First-principles data

formula & symmetry & case & method & remark & result \\
\hline
SiH(CH3)3 adsorbed on Ru(0001) precovered with 5.9 Cl per nm² & - & 1.02 nm² cell & optB88-vdW//rev-vdW-DF2 & the same calculation in rev-vdW-DF2 missed its lab check on clean surfaces & adsorption energy ΔE$_{ads}$ (exothermic negative) -0.87 eV \\
Pt_Si associated with H near the interface between SiO$_2$ and Si(001), model 3 & - & z = 3.4 Å into Si, with z = 0 at interface 1 & hybrid DFT (HSE06) & one site in one model; the passivant doesn't stay bonded at the defect; not checked against measurements & thermodynamic transition level ε(+1/0) relative to the Si valence band maximum 0.31 eV; thermodynamic transition level ε(0/-1) relative to the Si valence band maximum 0.40 eV \\
GaAl$_7$N$_8$ & Cm, no. 8 & bromine incorporated on the nitrogen sublattice (BrN), ordered alloy, Wyckoff position 4b coordinated by 3 Al and 1 Ga atoms at 1.90 Å on average, using elemental reservoirs & hybrid DFT (HSE06) & not checked against measurements & formation energy at the VBM for charge state +1 3.86 eV \\
interstitial O near the interface of Al2O3 on Ga-terminated GaAs(001) & - & 1.0 Å into the amorphous Al2O3 from interface 2, the lower cation-terminated (001) face of GaAs against Al2O3, bonded to 1 Al + 2 Ga at charge +2, bonded to 1 Al + 2 Ga at charge -2 & HISS & one site in one model; includes a wider rearrangement of the stack; the defect moves or rebonds away from this site; not converged with the cell's size; the same calculation in HSE06 missed its lab check & E(0/-2) − E$_V$, with E$_V$ of GaAs 1.21 eV \\
amorphous In-Ga-Zn-O (In:Ga:Zn = 1:3:6) & - & O atom (bonded to 1 Ga and 2 Zn at 1.80 to 2.00 Å), non-defective cell, melt-quench realization 6 & HSE06 on r2SCAN geometries & such values missed their lab check; a learned potential made the glass & ¹⁷O NMR quadrupolar coupling parameter C_Q 4.34 MHz \\
fluorinated α-Al$_2$O$_3$ (0001) surface with an F coverage of 10.2 nm⁻² & - & reaction Al(acnac)3* → Al vacancy + Al(acnac)3(g) (acnac = 4-iminopent-2-en-2-olate) at a top Al atom (originally bonded to 3 F and 3 O), 1.37 nm² cell of a rebuilt version of the surface & rev-vdW-DF2//r2SCAN+rVV10 & not checked against measurements; a state may be metastable; crowded by its periodic images; the surface has many rebuilt forms, and lower ones may exist & etch product desorption energy 5.71 eV \\
the reaction PF3* → PF2* + F* on Pt(111) & - & - & harmonic transition-state theory on r2SCAN+rVV10//rev-vdW-DF2 & the same calculation in rev-vdW-DF2 missed its lab check on barriers & log10 k$_f$(200 °C) in s⁻¹ -1.9; log10 k$_f$(300 °C) in s⁻¹ 0.7; log10 k$_f$(400 °C) in s⁻¹ 2.5; log10 of the reverse rate coefficient in s⁻¹ per surface site at 300 °C, for unit coverages of the reacting species 8.6; log10 of the reactive sticking probability at 300 °C 0.0 \\
aqueous reaction with reactants Si(NH$_2$)$_3$(NHSiF$_3$) and H$_2$O and products Si(NH$_2$)$_4$ and SiF$_3$(OH) & - & 1 M in pure H2O, no dissociation, no explicit solvent waters & LC-ωPBE-D3(BJ)/SMD//B3LYP-D4 & checked against only a few measurements & free-energy change ΔG from reactants to products at 25 °C -14.0 kJ/mol \\
(0001)-oriented wurtzite ZnO between shorted (111)-oriented nickel electrodes & - & 8 cation layers, fcc nickel pseudomorphic to the film, single ferroelectric domain, abrupt junctions & RPBE on r2SCAN+rVV10 geometries & not checked against measurements; a band edge is near the Fermi level in r2SCAN+rVV10, so carriers may spill into the film & normal component of the electric field within the film (negative if directed against the polarisation) 3.9 MV/cm \\
amorphous oxide of In and Zn in the atomic ratio 1:2 & - & In atom (bonded to 6 O; 3.76 Å from the defect) at an O vacancy holding two H (charge +2; as one H on metal and a hydroxyl; the missing O was bonded to 1 In and 3 Zn; nearest metals Zn at 1.9 Å, Zn at 2.0 Å, In at 2.2 Å, Zn at 2.2 Å and Zn at 2.8 Å) & DFT (r2SCAN) & such values missed their lab check, which had only other elements; a learned potential made the glass; the sign means little, as η is near 1 & ¹¹⁵In quadrupolar coupling constant C_Q -149 MHz; asymmetry parameter η of the electric field gradient tensor 0.97 \\
a regular Si-Si bond near the interface of SiO2 on Si0.75Ge0.25(001) strained to Si & - & 1.6 Å into the Si0.75Ge0.25 from interface 1, total charge 0, reaction: Si-Si + H2S → Si-SH + H-Si & DFT (r2SCAN) & one path at one site in one model; an end point may not be fully relaxed; more than one step, with one saddle converged; the reactants have a lower arrangement; the products have a lower arrangement; only H's modes are counted, with one too many at the saddle; not checked against measurements & ZPE correction to the forward barrier (H) -0.033 eV; ZPE correction to E$_a$,fwd with D in place of H -0.024 eV; ZPE(transition state) − ZPE(final state) for hydrogen -0.016 eV; zero-point vibrational energy correction to the reverse activation barrier, deuterium isotope -0.011 eV; ZPE(final state) − ZPE(initial state), H isotope -0.017 eV; ΔE$_{ZPE}$ (reaction, D) -0.012 eV \\
the gas-phase oxidative addition CoH(PF3)3 + SiH2Cl2 → CoH2(SiHCl2)(PF3)3 & - & - & PW6B95-D3(BJ)//ωB97X-D3(BJ) & the same calculation in ωB97M-V missed its lab check on transition metals' reaction enthalpies & molar reaction enthalpy Δ$_r$H at T = 298 K -120.2 kJ/mol \\
amorphous oxide of In and Ga in the atomic ratio 1:2 & - & O atom (bonded to 2 In and 1 Ga; to 1 In and 2 Ga without the defect; 2.37 Å from the defect) at an O vacancy (charge +2; the missing O was bonded to 2 In and 1 Ga; nearest metals Ga at 2.1 Å, In at 2.2 Å, In at 2.4 Å, Ga at 2.9 Å and Ga at 3.4 Å) & LAK on r2SCAN geometries & such values missed their lab check; a learned potential made the glass & ¹⁷O NMR quadrupolar coupling parameter C_Q 5.57 MHz \\
single In adatom on diamond(111) with one H on each top C atom & - & - & DFT (PBEsol) & the same calculation in r2SCAN+rVV10 missed its lab check on metal adatoms & E$_{ads}$ (vs. isolated atom, negative = bound) -0.215 eV \\
gas-phase ligand exchange NiCl2 + SiH3N(CH3)2 → Ni(N(CH3)2)Cl + SiH3Cl & - & - & transition-state theory with Eckart tunneling on PBE0-D3(BJ)//ωB97X-D3(BJ) & not checked against measurements; the pair may be trapped as a complex & log₁₀ of the second-order rate constant (cm³ molecule⁻¹ s⁻¹) in the infinite-pressure limit at 100 °C -14.8; log₁₀ of the second-order rate constant (cm³ molecule⁻¹ s⁻¹) in the infinite-pressure limit at 200 °C -14.7; log₁₀ of the second-order rate constant (cm³ molecule⁻¹ s⁻¹) in the infinite-pressure limit at 300 °C -14.6; log₁₀ of the second-order rate constant (cm³ molecule⁻¹ s⁻¹) in the infinite-pressure limit at 400 °C -14.5 \\
(0001) surface of β-Si$_3$N$_4$ bearing 6.0 NH$_2$ and 6.0 NH per square nanometer & - & band of the Si-N stretch of NH2 bonded to Hf and Si (the lower in wavenumber of 2 such; one mode per cell) at the reacting site after the step N-H* + N-HfCl3* → (N)2HfCl2* + HCl (earlier: HfCl4 binds at N-H and loses Cl as HCl), slab model with a cell area of 1.5 nm² & DFT (PBEsol) & another conformer than in r2SCAN+rVV10; the product may have lower forms & mean length of the bonds involved in the stretch 1.786 Å \\
polar Pca2_1 Hf$_{0.5}$Zr$_{0.5}$O$_2$(001) slab between the (110) faces of two molybdenum electrodes shorted together & - & 8 cation planes thick, ordered alloy, bcc Mo strained to fit the film, abrupt single-domain model, polarization counted from cubic fluorite, with W in place of the metal of the electrode's first plane at its top interface, polarized toward the top interface, at the interface that the polarization points away from & r2SCAN+rVV10 & not checked against measurements & area-normalised count of contacts from film oxygen to electrode molybdenum 18.9 per nm²; d$_{min}$(O_film–Mo_electrode) 2.07 Å; ⟨d⟩ of O(film)–Mo(electrode) contacts 2.18 Å; area-normalised count of contacts from film hafnium to electrode molybdenum 12.6 per nm²; d$_{min}$(Hf_film–Mo_electrode) 2.95 Å; ⟨d⟩ of Hf(film)–Mo(electrode) contacts 3.42 Å \\
Si$_2$Cl$_6$ on Ni-terminated δ-Ni$_2$Si(100) (b < a < c setting) with 13.4 Si nm⁻² preadsorbed & - & periodic surface cell of 1.05 square nanometres & rev-vdW-DF2 & this method missed its lab check on clean surfaces & adsorption energy ΔE$_{ads}$ (exothermic negative) -0.60 eV \\
cleavage of AlH$_2$Cl* into AlHCl* and H* on Al/Cu-terminated η2-CuAl(001) (setting with b shortest and a longest) & - & - & harmonic transition-state theory on RPBE//rev-vdW-DF2 & - & log10 k$_f$(200 °C) in s⁻¹ 5.5; log10 k$_f$(300 °C) in s⁻¹ 6.9; log10 k$_f$(400 °C) in s⁻¹ 7.8; log10 of the reverse rate coefficient in s⁻¹ per surface site at 300 °C, for unit coverages of the reacting species 7.5; log10 of the reactive sticking probability at 300 °C 0.0 \\
amorphous In-Ga-Zn oxide (In:Ga:Zn = 2:3:1) & - & O atom (bonded to 1 Ga and 2 Zn; 1.49 Å from the defect) at interstitial H (charge -1; as a hydroxyl; nearest metals Ga at 2.1 Å, Ga at 2.3 Å, In at 2.4 Å, Zn at 2.7 Å and Zn at 3.2 Å) & HSE06 on r2SCAN geometries & such values missed their lab check; a learned potential made the glass; the structure isn't a minimum in HSE06; metals trap two of the electrons, and in HSE06 such forms are almost never as stable as charge +1; the sign means little, as η is near 1 & ¹⁷O NMR quadrupolar coupling parameter C_Q 2.34 MHz \\
CN/NiAl(100) adlayer system with Al termination & - & periodic surface cell of 1.0 square nanometres & optB88-vdW//rev-vdW-DF2 & not checked against measurements & mean formation energy per adsorbate at 9.0 per nm², referenced to CH$_4$(g), NH$_3$(g) and H$_2$(g) 2.00 eV \\
surface-hydroxylated anatase TiO$_2$(001) (4.7 OH_t/nm²) & - & O atom (in CH3O3S; bonded to S; accepting an H bond from O) of reacted MeSO3H (split into CH3O3S (on Ti) and H (on O)), adsorption density 0.78 nm⁻² & r2SCAN+rVV10 & the real surface's full reconstruction is left out; other products may be lower & d_O-S 1.45 Å; hydrogen-bond distance to the H of the donor O–H group 1.63 Å; height h above the top non-H atom of the adsorbate-free slab 1.5 Å \\
OH⁻-mediated Si–O bond scission in the SiO$_2$ model cluster SiF$_3$-OSiH$_3$ in water & - & 4 extra explicit H2O, [etchant] = 1 M, associative pathway & ωB97M-V/C-PCM//B3LYP-D4 & this method missed its lab check; no saddle was found, so a constrained structure stands in for it; in ωB97M-V/SMD it lies below a neighboring minimum, so is no barrier from that side & Gibbs energy of activation for TS1 measured from the separated reactants (Si-O formation and H transfer, 25 °C) 33.6 kJ/mol \\
amorphous In-Ga-Zn-O (In:Ga:Zn = 5:1:6) & - & In atom (bonded to 5 O and 1 H; to 5 O without the defect; 2.24 Å from the defect) at an O vacancy with one H 2.7 Å away (charge -1; as H on metal; the missing O was bonded to 1 In, 1 Ga and 1 Zn; the metals nearest to the vacant site are Ga at 1.6 Å, Zn at 1.7 Å, In at 2.3 Å, Zn at 3.2 Å and Zn at 3.7 Å) & LAK on r2SCAN geometries & such values missed their lab check, which had only other elements; a learned potential made the glass; it may ionize in a larger cell; metals trap two of the electrons, and in HSE06 such forms are almost never as stable as charge +1 & ¹¹⁵In quadrupolar coupling constant C_Q 189 MHz \\
O-site F dopant in amorphous InGaZnO (In/Ga/Zn = 1/3/2) & - & where the host O had one 1.82 Å bond to Ga and three bonds to Zn of 1.99, 2.00 and 2.02 Å & hybrid DFT (HSE06) & a learned potential made the glass; not checked against measurements; one site in one model & Fermi level, counted upwards from the conduction band minimum, at which the ion takes two electrons and parts into a neutral O vacancy and a distant ion (charge +1) 0.33 eV \\
the reaction Si2H6* → SiH3SiH2* + H* on Si-terminated IrSi(011) (axes b < a < c) precovered with 5.1 F per nm² & - & 1.57 nm² cell & harmonic transition-state theory on RPBE//rev-vdW-DF2 & any barrier to entering the layer is left out & log10 of the reactive sticking coefficient at 300 °C, neglecting site blocking by the layer -8.5 \\
melt-quenched amorphous InGaZnO$_4$ (quench rate 3 K/ps) & - & Zn atom (bonded to 5 O; 3.79 Å from the defect) at an O vacancy (charge +2; the missing O was bonded to 2 In, 1 Ga and 1 Zn; nearest metals Zn at 2.3 Å, Ga at 2.3 Å, In at 2.4 Å, In at 2.4 Å and Zn at 3.7 Å) & HSE06 on r2SCAN geometries & such values missed their lab check; a learned potential made the glass & ⁶⁷Zn quadrupole coupling constant (C_Q) -35.8 MHz \\
amorphous oxide of In and Zn in the atomic ratio 2:1 & - & nearest metal to an H on metal at interstitial H (charge -1) & r2SCAN ΔSCF & not checked against measurements; a learned potential made the glass; without the cell's charged background, about 0.2 eV higher per unit of positive charge; some sites aren't minima in HSE06; some sites include a lasting rearrangement of the glass; most sites probably have a lower form & ΔE$_B$(In 3d) relative to the In average in the defect-free film (mean of 17 sites where the atom is In) -0.08 eV; min. ΔBE(In 3d) (17 In sites, vs. mean In BE of the defect-free film) -0.41 eV; shift in In 3d core-electron binding energy (ΔCEBE) from the In average of the film without defects, maximum of 17 indium sites 0.23 eV; chemical shift of the In 3d binding energy with respect to its average in the defect-free film, averaged over the 3 In atoms bound to 4 O and 1 H 0.00 eV; chemical shift of the In 3d binding energy with respect to its average in the defect-free film, averaged over the 14 In atoms bound to 5 O and 1 H -0.10 eV \\
(0001)-oriented wurtzite Al$_{0.67}$Sc$_{0.33}$N between shorted (110)-oriented molybdenum electrodes & - & 8 cation planes thick, ordered alloy with zigzag chains of the rarer cation, bcc Mo strained to fit the film, abrupt single-domain model, with Sc in place of all the outermost cations at its top interface, polarized away from the top interface & PBEsol with a finer k-mesh on r2SCAN+rVV10 geometries & the same calculation in HSE06 missed its lab check; carriers spilled into the film in r2SCAN+rVV10, so barriers and fields reflect a pinned band edge, not the interface & conduction-band offset from the electrode Fermi level (P away from the interface) -0.44 eV; n-type SBH (polarization into the interface) 1.34 eV; p-type SBH (polarization away from the interface) 3.43 eV; hole barrier height for polarization directed toward the interface 1.65 eV \\
bare Ge(100), with buckled dimers (p(2×2)) & - & C atom (bonded to H and 2 C, and to Ge of the surface) of intact adsorbed MgCp2, coverage 0.78 per nm² & r2SCAN ΔSCF on r2SCAN+rVV10 geometries & not checked against measurements; partly dissociated, with a bond stretched by over 18% & ΔE$_B$(C 1s) relative to C bound to H, 2 C and Mg in the free Mg(C5H5)2 molecule -0.69 eV; initial-state contribution to the C 1s core-level shift relative to C bonded to H, 2 C and Mg in gaseous MgCp2 1.27 eV; core-hole screening (final-state) term of the C 1s shift relative to C bonded to H, 2 C and Mg in gaseous bis(cyclopentadienyl)magnesium -1.96 eV \\
HF$_2$⁻-mediated Si–O bond scission in the SiO$_2$ model cluster Si(OH)$_2$F-OSiH$_3$ in water & - & without additional explicit water molecules, etchant 1 mol L⁻¹, associative route & r2SCAN-D4/SMD//B3LYP-D4 & this method missed its lab check; the change with temperature is unreliable; with so few waters the barrier may be far off & log10(k$_{Eyring}$/s⁻¹) per bond at 80 °C with 1 mol/L etchant 7.6 \\
single W adatom on Pb-substituted Cu(111) (Pb in 1/4 of the top layer) & - & - & transition-state theory on r2SCAN+rVV10 & not checked against measurements; the adatom is metastable, as it's lower once it enters or rearranges the surface; functionals disagree on its spin; the added element's arrangement is assumed; the prefactor is assumed, and may be tenfold off & per-path rate constant for adatom exchange with a surface atom at 25 °C 2.3e-06 s⁻¹; per-path rate constant for adatom exchange with a surface atom at 100 °C 0.0098 s⁻¹; per-path rate constant for adatom exchange with a surface atom at 250 °C 130 s⁻¹; per-path rate constant for adatom exchange with a surface atom at 400 °C 26000 s⁻¹ \\